First-principles data

Q: What does LAK give for TaIr in Pmma (r2SCAN structure, axes b < c < a)?
A: The mean Fermi velocity v_F is 5.32 ×10⁵ m/s.

Q: What does r2SCAN ΔSCF on r2SCAN+rVV10 geometries give for a surface W atom (bonded to H and 10 W, and to S of the adsorbate; level with the adsorbate-free surface's top heavy atom) beside reacted BuSH (split into C4H9S (on W) and H (on W)) on bare W(110) (coverage 0.88 per nm²) (remark: its lab check passed, but had no case like this; other products may be lower)?
A: The Fermi-referenced W 4f7/2 XPS binding energy calibrated to a single measured peak is 31.27 eV, the XPS chemical shift of W 4f7/2 from the substrate component is -0.12 eV, the initial-state contribution to the W 4f7/2 core-level shift relative to the substrate peak is 0.03 eV and the ΔBE_final(W 4f7/2) vs. substrate peak is -0.15 eV.